DFT results

Nb4CoAs (P4/mcc, no. 124) was studied in DFT (PBEsol), where its formation enthalpy equals -0.34 eV atom⁻¹.
Y3Ga2Sn2 (C2/m, no. 12) was studied in HSE06 hybrid DFT, where its formation enthalpy equals -0.79 eV atom⁻¹.